We ran r2SCAN on a learned potential's geometries on an extra Ar atom in amorphous Ru50Ta50 (mean over cells) (remark: a learned potential made the glass; too high, as those sites weren't relaxed in DFT) and found that its median relative site energy vs. the most stable site, other sites only is 2.55 eV. We ran r2SCAN on a learned potential's geometries on an extra C atom in amorphous Ta4N (mean over cells) (remark: a learned potential made the glass; too high, as those sites weren't relaxed in DFT) and found that its median relative site energy vs. the most stable site, other sites only is 2.24 eV.